Task: estimate the HSE06 (relaxed in HSE06) result for interstitial H in amorphous In-Al oxide (In:Al = 2:1) (mean over sites, Fermi level at the conduction band minimum, against ½H2) (remark: a learned potential made the glass; not checked against measurements).
Answer: ΔE$_{f}$ (charge +1) -0.56 eV and ΔE$_{f}$ for q = -1, considering only hydridic H for q = -1 0.93 eV

Task: estimate the HISS result for interstitial Ag near the a-Al$_{2}$O$_{3}$/a-InGa$_{3}$Zn$_{2}$O$_{8}$ interface (1.5 Å into the amorphous InGa3Zn2O8 from interface 2, bonded to 4 O at charge +3, bonded to 3 O + 1 Zn at charge +1, Fermi level at the VBM of amorphous InGa3Zn2O8, against fcc Ag) (remark: one site in one model; includes a wider rearrangement of the stack; a hybrid's energy for a metal is a doubtful reference; not checked against measurements).
Answer: ΔE$_{f}$, charge state +1 -2.05 eV

Task: estimate the optB88-vdW//rev-vdW-DF2 result for CHOH/Rh(111) with 1.9 EtCp nm⁻² preadsorbed (1.57 nm² cell) (remark: the same calculation in rev-vdW-DF2 missed its lab check on clean surfaces).
Answer: reaction energy to form it from the gases CH$_{4}$, H$_{2}$O and H$_{2}$ 1.26 eV

Q: What does r2SCAN+rVV10//rev-vdW-DF2 give for Al(Me-amd) adsorbed on Al/Cu-terminated θ-CuAl2(101) (Me-amd: N,N'-dimethylacetamidinate) (remark: the same calculation in rev-vdW-DF2 missed its lab check)?
A: The formation energy w.r.t. Al(s) + CH$_{4}$(g) + NH$_{3}$(g) + H$_{2}$(g) is 2.98 eV.

Q: What does optB88-vdW//rev-vdW-DF2 give for atomic Si adsorbed on Si-terminated NiSi2(111) precovered with 5.2 CH3 per nm² (1.15 nm² cell) (remark: the same calculation in rev-vdW-DF2 missed its lab check on clean surfaces)?
A: The E$_{f}$ (vs. SiH$_{4}$(g), H$_{2}$(g)) is 0.04 eV and the shift in adsorption energy vs. the clean surface (positive if weaker) is 0.13 eV.

Q: What does r2SCAN+rVV10//rev-vdW-DF2 give for SiH$_{2}$CH$_{3}$* on NbSi$_{2}$(10$\bar{1}$2) (Si-terminated) with 5.2 I per nm² pre-adsorbed (1.53 nm² cell) (remark: the same calculation in rev-vdW-DF2 missed its lab check on clean surfaces; the layer rearranges into a higher form than its reference, and a lower one may exist)?
A: The reaction energy to form it from the gases CH$_{4}$, SiH$_{4}$ and H$_{2}$ is -0.42 eV and the shift in adsorption energy vs. the clean surface (positive if weaker) is 0.46 eV.

Q: What does r2SCAN+rVV10//rev-vdW-DF2 give for SiH$_{3}$SiH$_{2}$ adsorbed on the PF$_{3}$-precovered (4.3 nm⁻²), Co/Si-terminated CoSi(100) surface (1.17 nm² cell) (remark: the same calculation in rev-vdW-DF2 missed its lab check on clean surfaces; the slab's lower magnetic state isn't used)?
A: The E$_{f}$ (vs. SiH$_{4}$(g), H$_{2}$(g)) is -1.02 eV and the shift in adsorption energy vs. the clean surface (positive if weaker) is 1.78 eV.

Q: What does RPBE//rev-vdW-DF2 give for CCO adsorbed on Mo(321) with an O precoverage of 18.9 nm⁻² (1.11 nm² cell) (remark: the same calculation in rev-vdW-DF2 missed its lab check on clean surfaces; the surface itself rearranges; the layer rearranges into a lower form than its reference; an adsorbed state may be short-lived; may include a further rebuilding of the surface)?
A: The reaction energy to form it from the gases CH$_{4}$, H$_{2}$O and H$_{2}$ is 6.06 eV and the shift in adsorption energy vs. the clean surface (positive if weaker) is 3.60 eV.